With HSE, we obtain for a (100)-oriented tetragonal GdPt2Si2 surface (space group P4/nmm, no. 129) (8.3 Å thick layer) (remark: doubtful: it includes the strain energy of another functional's geometry) a surface energy σ of 1.40 J/m².

Calculations on Er replacing Al (4-fold site) in θ-Al2O3 (space group C2/m, no. 12) (sublattice concentration 1/24) with HSE yield a theoretical energy gap between occupied and unoccupied states of 6.244 eV, a total spin magnetic moment of the cell of 3 Bohr magnetons and a largest local magnetic moment (spin contribution) of 2.963 Bohr magnetons.

With r²SCAN, we obtain for neutral Sc on the Ag site in rhombohedral ScAgSe2 (space group R3m, no. 160) (28-site supercell) an average outward breathing displacement of the defect's nearest neighbours of -0.076 Å and a largest displacement of a host atom of 0.120 Å.

Calculations on a neutral Rh vacancy (12-fold site) in Rh3Ge2 (space group P-3m1) (30-atom cell, Ge-rich) with MACE-MPA-0 (machine-learned potential) yield a defect formation enthalpy ΔH_f of 0.47 eV.

With TM, we obtain for In replacing Mg in orthorhombic Sr4Mg3 (space group Cmmm, no. 65) (sublattice concentration 1/12) a N(E) within ~0.4 eV of E_F of 1.083 states/eV per atom.

Calculations on the (110) surface of Nb4W5Mo (space group P4/mmm) (9.0 Å film) with HSE yield a theoretical energy band gap of 0.00 eV.

With r²SCAN+rVV10, we obtain for α-TiCr2 a N(E) within ~0.4 eV of E_F of 0.604 states/eV per atom.

Calculations on a neutral vacancy on the Ba sublattice (site 1 of 2) in trigonal Ba3YSb2O9 (space group P-3m1, no. 164) (30-site supercell) with r²SCAN yield an average outward breathing displacement of the defect's nearest neighbours of 0.032 Å and a largest displacement of a host atom of 0.168 Å.

Calculations on orthorhombic Hf3NiC (space group Cmcm, no. 63) with WC yield a theoretical energy band gap of 0.00 eV.

With GGA-PBEsol, we obtain for orthorhombic CaIrZn2 (space group Cmcm, no. 63) a bulk modulus of 52 GPa.

With HSE, we obtain for a (11-20)-oriented rhombohedral YAlCO surface (space group R-3m, no. 166) (5.2 Å thick layer) an ionisation energy of 3.58 eV.

With DFT-LDA, we obtain for a nanosheet of trigonal H2P2ZrO6 (space group P-3, no. 147) (2 ML) an electron affinity χ of 2.43 eV.